First-principles data

crystal & space group & theory & remark & enthalpy of formation [eV atom⁻¹] \\
\hline
Ba4Se3Te & Pmmm & optB88-vdW & doubtful: it includes the strain energy of another functional's geometry & -2.08 \\